Calculated properties

orthorhombic MnCu₄Ga (No. 65) was studied in r2SCAN, where its mass density equals 8.45 g/cm^3.
Within r2SCAN, tetragonal W₂Ru₅GaB₂ (No. 127) is found to have an electric field gradient Vzz at W of -21.7 ×10²¹ V/m², a W-site field-gradient asymmetry parameter of 0.76, an electric field gradient Vzz at Ga of 2.08 ×10²¹ V/m², a Ga-site field-gradient asymmetry parameter of 0.00, a Ga quadrupolar coupling magnitude of 8.60 MHz and a position of the highest-frequency peak in the gallium NQR spectrum of 4.30 MHz.
Within r2SCAN, ScHfNi2Ga4 (Amm2) is found to have a cell volume per atom of 15.1 Å3/atom.
Hf3NbAl2 (P-3m1) was studied in r2SCAN, where its bandgap calculated with spin–orbit coupling (SOC) equals 0.00 eV.
monoclinic LiNiO₂ (lithium nickelate) (No. 12) was studied in r2SCAN+U, where its electric field gradient Vzz at Li equals -0.054 ×10²¹ V/m², its Li-site field-gradient asymmetry parameter equals 0.06, its Li quadrupolar coupling magnitude equals 0.052 MHz, its position of the highest-frequency peak in the lithium NQR spectrum equals 0.026 MHz, its electric field gradient Vzz at Ni equals -4.93 ×10²¹ V/m² and its Ni-site field-gradient asymmetry parameter equals 0.22.
Sc2Ni2Cu (C2/c) was studied in r2SCAN, where its cell volume per atom equals 15.2 Å3/atom.
tetragonal La₂TiPt₄Si₃ (No. 115) was studied in r2SCAN, where its G equals 50.8 GPa, its Young's modulus equals 137 GPa, its lateral contraction ratio ν equals 0.35, its mass density equals 10.6 g/cm^3, its bulk modulus B equals 150 GPa and its universal anisotropy factor AU equals 0.48.
Within r2SCAN, tetragonal Sc₂Sb (No. 129) is found to have a real dielectric function ε1(633 nm) of 2.4 and an absorptive part ε2 of the complex permittivity for 633 nm light of 12.